crystal  space group  case  functional  electronic density of states near the Fermi level (within about 0.2 eV) [states/eV per atom]
TiPtSi  P63mc  on the lattice of TiCoSi  HSE  0.260
HfZrAsP  R3m  -  HISS  0.077
MgCu4In  F-43m  -  GGA-PBEsol  0.447
Co2HfSi2  I4/mmm  at 6 GPa  WC  0.476